We ran r2SCAN on Ru2Mg4LiH13(10-10) surface in P6_3/mmc, No. 194 (outermost layer a half layer of Mg4H6, subsurface 4 H) and found that its surface energy γ is 0.52 J/m².